Ga2AlP2Sb (P3m1), (11-20) surface, 6.1 Å film; PBE; surface energy γ: 0.57 J/m2
MgZnSi2N4 (#4), neutral N monovacancy (site 4 of 4), 32-atom cell, chemical potentials of the pure elements; r²SCAN+D4 (remark: doubtful: it includes the strain energy of another functional's geometry); E_form: 6.06 eV
Al4AsP3O16 (I-4); PBE; atomic volume: 16.2 Å^3/atom
HgZn3Te4 (#156), neutral Hg-on-Zn antisite (site 1 of 3), 32-atom cell, chemical potentials of the pure elements; PBE+D3; E_form: 0.30 eV
Sn4Ge3C (P-43m); PBEsol; E_f: 0.35 eV/atom
RhCuAl4 (#97), Mn replacing Cu, 1-in-4 replacement; PBE; density of states within about 0.4 eV of the Fermi energy: 0.436 states/eV per atom; spin polarization near EF: -2.61 %; largest local spin magnetic moment μ_spin: 1.752 Bohr magnetons
PbGeSTe (#160), Bi replacing Pb, 1-in-7 replacement; PBEsol; cell length a: 4.155 Å; c lattice constant: 20.77 Å; average nearest-neighbor distance at the 3-coordinate dopant site: 2.794 Å; change in average atomic volume: -0.365 %
baddeleyite-type TiO2, (100) slab, 4.7 Å thick film; r²SCAN; IP: 7.97 eV; vs measured: TiO2 (phase not stated): ionisation energy = 7.3 eV